Within r2SCAN on HSE06 geometries, a C–Zn defect pair (C_N–Zn_Al) in 2H-AlN (charge -1, spin 1/2, about C3v symmetry, nucleus: Al with 4 N at 1.89 to 1.93 Å, 2.86 Å from the atom with the most spin) (remark: the isotropic part lacks core polarization) is found to have an isotropic component of the aluminum-27 hyperfine interaction of -2.07 MHz and a ²⁷Al anisotropic hyperfine constant b (A∥ = a + 2b) of 0.39 MHz.